At the ωB97M-V//ωB97X-D3(BJ) level, gaseous Ru(CO)(PMe3) (name: carbonyl(trimethylphosphine)ruthenium) (remark: a ground state's spin is unsure) shows a spin degeneracy of the electronic ground state of 1.
According to ωB97M-V//ωB97X-D3(BJ), gaseous MoCl5(OMe2)⁻ (anion of: pentachloro(dimethyl ether)molybdenum) has a spin degeneracy of the electronic ground state of 3.
At the ωB97M-V//ωB97X-D3(BJ) level, gaseous FeI2(CO)2⁺ (rearranged, cation of: dicarbonyldiiodoiron) (remark: spin-contaminated) shows a spin degeneracy of the electronic ground state of 4.
At the ωB97M-V//ωB97X-D3(BJ) level, gaseous MoCl2(NCMe)⁻ (anion of: (acetonitrile)dichloromolybdenum) (remark: a ground state's spin is unsure) shows a spin degeneracy of the electronic ground state of 4.
According to ωB97M-V//PBE0-D3(BJ), gaseous Ga(dmae) (dmae: 2-dimethylaminoethoxo) has a ground-spin-state multiplicity of 1.
According to ωB97M-V//ωB97X-D3(BJ), gaseous Ge(SH)⁻ (anion of: (sulfanyl)germanium) has a spin degeneracy of the electronic ground state of 3.
According to ωB97M-V//ωB97X-D3(BJ), gaseous Rh(MeCp)(C4H6)⁻ (rearranged, anion of: (butadiene)(methylcyclopentadienyl)rhodium) (remark: the ion is at best metastable) has a spin degeneracy of the electronic ground state of 2.
According to ωB97M-V//ωB97X-D3(BJ), gaseous MoClI3 has a ground-state spin degeneracy 2S+1 of 3.
According to ωB97M-V//ωB97X-D3(BJ), gaseous Mo(Me-amd)⁻ (anion of: (N,N'-dimethylacetamidinato)molybdenum) (remark: a ground state's spin is unsure) has a spin degeneracy of the electronic ground state of 7.
At the ωB97M-V//ωB97X-D3(BJ) level, gaseous PS (name: phosphorus monosulfide) shows a spin degeneracy of the electronic ground state of 2.
At the ωB97M-V//ωB97X-D3(BJ) level, gaseous Hf(OiPr) (name: isopropoxohafnium) shows a spin degeneracy of the electronic ground state of 2.
According to ωB97M-V//ωB97X-D3(BJ), gaseous BMe2(AsH3)⁻ (rearranged, anion of: (arsine)dimethylboron) has a spin degeneracy of the electronic ground state of 1.
According to ωB97M-V//PBE0-D3(BJ), gaseous P(OH) has a ground-spin-state multiplicity of 3.
At the ωB97M-V//ωB97X-D3(BJ) level, gaseous Ti(C5Me5)(OMe) (name: methoxo(pentamethylcyclopentadienyl)titanium) shows a spin degeneracy of the electronic ground state of 3.
According to ωB97M-V//ωB97X-D3(BJ), gaseous OsMe4⁻ (anion of: tetramethylosmium) has a spin degeneracy of the electronic ground state of 2.
According to ωB97M-V//ωB97X-D3(BJ), gaseous Ir(NMe2)⁺ (cation of: (dimethylamido)iridium) (remark: a ground state's spin is unsure) has a spin degeneracy of the electronic ground state of 2.